Computed values

(110) Rb₂PdF₃Cl surface (space group Amm2, no. 38), thickness t = 3.5 Å by hybrid DFT (HSE06) → electron affinity 2.04 eV
potassium gold chloride KAuCl₂ (space group C2/m, no. 12), (100) surface, thickness t = 12.2 Å by r2SCAN+SOC → electron affinity 2.52 eV
lanthanum oxide La₂O₃ (space group R3̄c, no. 167), (0001) surface, thickness t = 5.1 Å by HISS+SOC → electron affinity 0.74 eV [lab value: La2O3 (P-3m1): electron affinity = 1.9 eV]
Zr3TiS8, sheet by hybrid DFT (HSE06) → electron affinity 5.37 eV
CaLaCuTe3 (space group P21/m), (010) surface, 6.4 Å film by HSE03 → electron affinity 3.57 eV
(100) ordered Cs₀.₅Li₀.₅I surface (space group Immm, no. 71), thickness t = 11.7 Å by DFT (r2SCAN) → electron affinity 1.41 eV
RbK2I3 (space group P-3m1), (10-10) surface, 13.1 Å film by WC → electron affinity 1.55 eV
KBr3 (space group R-3m), (11-20) surface, 10.6 Å film by hybrid DFT (HSE06) → electron affinity 3.87 eV